DFT results

DFT-r2SCAN predicts that a Ga atom (bonded to 4 O at 1.86 to 1.90 Å) in a-InGaZnO (In:Ga:Zn = 1:4:1) (defect-free quenched configuration #5) (remark: such values missed their lab check; a learned potential made the glass; the sign means little, as η is near 1) has a quadrupole coupling C_Q of ⁷¹Ga of 17.6 MHz and a field-gradient asymmetry η of 0.91. DFT-r2SCAN gives a Ga atom (bonded to 4 O; 2.71 Å from the defect) at an O vacancy (charge +2; the missing O was bonded to 3 Ga; nearest metals Ga at 1.7 Å, Ga at 2.4 Å, Ga at 2.7 Å, Ga at 2.9 Å and Ga at 3.2 Å) in amorphous Ga-Zn oxide (Ga:Zn = 5:1) (remark: such values missed their lab check; a learned potential made the glass) a quadrupole coupling C_Q of ⁷¹Ga of 18.7 MHz and a field-gradient asymmetry η of 0.44.